{"compound": "H₂* → 2 H* on Br-precovered Mo(321) (7.2 Br/nm²)", "system": "surface cell area 1.11 nm²", "method": "optB88-vdW//rev-vdW-DF2", "remark": "the same calculation in rev-vdW-DF2 missed its lab check on clean surfaces' barriers", "forward activation barrier from the adsorbed reactant [eV]": 0.14, "reverse activation energy relative to the separately adsorbed products [eV]": 1.39, "E_TS relative to the gas-phase reactant [eV]": -0.04, "transition-state energy relative to that on the clean surface, both referenced to the gas phase [eV]": 0.32}
{"compound": "In-Ga-O in the amorphous phase (In:Ga at. ratio 1:2)", "system": "O atom (bonded to 2 In and 1 Ga; 3.81 Å from the defect) at interstitial H (charge -1; as a hydroxyl; nearest metals Ga at 2.5 Å, In at 2.7 Å, Ga at 2.8 Å, Ga at 3.0 Å and In at 3.1 Å)", "method": "HSE06 on r2SCAN geometries", "remark": "such values missed their lab check; a learned potential made the glass; metals trap two of the electrons, and in HSE06 such forms are almost never as stable as charge +1", "nuclear quadrupole coupling constant C_Q of ¹⁷O [MHz]": 5.53}
{"compound": "wurtzite GaN with Ca on 25% of the cation sites and Nb on 12.5% of the cation sites", "system": "stress-free, one quasi-random Ga30Ca12Nb6N48 cell, single domain", "method": "r²SCAN", "remark": "the same calculation in r2SCAN+rVV10 missed its lab check; functionals disagree widely", "piezoelectric strain coefficient d33 [pm/V]": 3.3, "effective thin-film piezoelectric constant d33,f, clamped in plane, along c [pm/V]": -0.50}
{"compound": "bare (001) surface of C54-TiSi₂", "system": "C atom (bonded to 3 H and C; one of 3 alike) of intact adsorbed SiH3(NiPr2), 0.64 nm⁻² coverage", "method": "RPBE ΔSCF on r2SCAN+rVV10 geometries", "remark": "not checked against measurements; the thin slab distorts; the surface is metastable, as it has a lower form; a bond of the surface opens; the hole is probably overscreened in this small cell; a charge-transfer final state, so the main line may lie higher", "vacuum-referenced C 1s binding-energy shift (work function of the adsorbate-free surface added) vs. gas-phase SiH₃(NiPr₂) (C bonded to 3 H and C) [eV]": -1.52}
{"compound": "SiH₂Cl₂/Si-terminated Mo₃Si(110) with an Cl precoverage of 8.9 nm⁻²", "system": "surface cell area 1.35 nm²", "method": "optB88-vdW//rev-vdW-DF2", "remark": "a rough estimate, and no saddle; the path's top lies elsewhere", "molecular penetration barrier of the covering layer, gas-phase reference [eV]": 1.87}
{"compound": "hydroxylated (001) surface of anatase TiO₂ with 4.7 terminal OH groups per nm²", "system": "Xe atom (no bond to the surface) of reacted XeF2 (split into Xe (with no bond to the surface) and 2 × F (on Ti)), 0.78 nm⁻² coverage", "method": "HSE06 ΔSCF on r2SCAN+rVV10 geometries", "remark": "its lab check passed, but had no case like this; the real surface's full reconstruction is left out; other products may be lower", "Xe 3d5/2 binding energy (referenced to the vacuum level of the adsorbate-free surface, calibrated to one measured line) [eV]": 675.11}
{"compound": "post-reactive complex for InCl₃ + SiH(CH₃)₃ → InHCl₂ + SiCl(CH₃)₃ (ligand exchange, gas phase)", "system": "singlet state", "method": "ωB97M-V//ωB97X-D3(BJ)", "remark": "not checked against measurements", "enthalpy change from the free reactants at 298 K [kJ mol⁻¹]": -77.8}
{"compound": "In-Ga-Zn oxide (amorphous, 3:1:1 metal atomic ratio)", "system": "O atom (bonded to 2 In and 1 Zn; 2.35 Å from the defect) at an O vacancy holding one H (charge -1; as H on metal; the missing O was bonded to 2 In and 2 Zn; nearest metals Zn at 1.7 Å, In at 2.2 Å, Zn at 2.3 Å, In at 2.6 Å and Zn at 3.7 Å)", "method": "r²SCAN", "remark": "not checked against measurements; a learned potential made the glass; it may ionize in a larger cell; metals trap two of the electrons, and in HSE06 such forms are almost never as stable as charge +1; without the cell's charged background, about 0.2 eV higher per unit of positive charge; with the core hole its sign may differ", "initial-state contribution to the O 1s binding energy shift from the average over O atoms in the defect-free film [eV]": 0.04, "ΔE_B(O 1s, initial state) with respect to the same site in the defect-free cell [eV]": 0.12}
{"compound": "baddeleyite-type HfO₂", "system": "(F_{O} + Y_{Hf}) complex, charge +1, spin 1/2, on the O site with 3 Hf at a mean 2.08 Å, about C1 symmetry, nucleus: Hf with 7 O at 2.04 to 2.25 Å, 3.49 Å from the atom with the most spin", "method": "r2SCAN on HSE06 geometries", "integrated spin magnetization in the atom's Voronoi volume [electrons]": -0.004}
{"compound": "Nd(iPr-guan)3 crystal", "system": "molecular crystal, space group C2/c, Z = 4 in the primitive cell", "method": "r2SCAN-D4//rev-vdW-DF2", "remark": "the same calculation in rev-vdW-DF2 missed its lab check on differences between like compounds", "static sublimation energy without vibrational contributions [kJ mol⁻¹]": 133.1, "heat of sublimation at 298 K (approximated as static energy − 2RT) [kJ mol⁻¹]": 128.1, "DFT-D4 dispersion term in the electronic sublimation energy [kJ mol⁻¹]": 102.1}
{"compound": "amorphous Ta2O5 with 4.7 OH per nm²", "system": "etch step HF(g) → F (on 1 Ta) + H (on 1 OH) (HF splitting its H-F bond, starting over Ta and O), 1.27 nm² cell", "method": "RPBE//r2SCAN+rVV10", "remark": "not checked against measurements; one patch of a glass that a learned potential made; the surface is metastable, as it has a lower form", "activation energy from the adsorbed state [eV]": 0.69, "energy of the transition state with respect to the infinitely separated reactants [eV]": -0.01, "backward barrier [eV]": 0.15}
{"compound": "the reaction ZrBr2* → ZrBr* + Br* on Al-terminated D023-ZrAl3(110)", "method": "rev-vdW-DF2", "remark": "this method missed its lab check; the saddle has no imaginary mode on a rigid slab", "forward activation barrier from the adsorbed reactant [eV]": 0.60}
{"compound": "wurtzite-phase Al₀.₆₇Sc₀.₃₃N in which arsenic occupies 8.33% of the anion positions", "system": "cell and ions relaxed to zero stress, one Al₃₂Sc₁₆N₄₄As₄ SQS cell, single ferroelectric domain", "method": "LDA", "remark": "not checked against measurements", "elastic stiffness coefficient c11 (Voigt notation) [GPa]": 281, "elastic stiffness coefficient c12 (Voigt notation) [GPa]": 145, "elastic stiffness coefficient c13 (Voigt notation) [GPa]": 117, "elastic stiffness coefficient c33 (Voigt notation) [GPa]": 236, "elastic stiffness coefficient c44 (Voigt notation) [GPa]": 82}
{"compound": "2H-MoS₂", "system": "(F_{S} + Hᵢ) complex, 2H polytype, at the measured lattice, charge -1, Cs symmetry, local vibrational mode: the highest of 4", "method": "r²SCAN", "vibrational frequency in the harmonic approximation [1/cm]": 1235, "harmonic wavenumber with deuterium substituted for the hydrogen atom of the defect [1/cm]": 879}
{"compound": "cobalt at the coincidence-lattice interface between the (110) face of Mo and the (0001) face of Ru", "system": "Γ = 1/1.05 atoms/nm², 15:16 interface supercell, twisted by 24.7°, Ru lattice strained 3% and 0.9%", "method": "r²SCAN", "remark": "this method missed its lab check; an idealized interface, with no sites tried inside the Ru", "Rice-Wang change in work of separation per solute atom, solute on the Ru fracture surface (negative if embrittling) [eV]": 0.54, "Δ(2γ_int), solute on the Ru fracture surface [J/m^2]": 0.08}
{"compound": "gaseous NiCl2(C2H4)", "system": "name: dichloro(ethylene)nickel", "method": "G0W0@ωB97X-D3(BJ)//ωB97X-D3(BJ)", "remark": "not checked against measurements", "binding energy of occupied level 31 counted down from the HOMO, degenerate levels counted once [eV]": 26.3}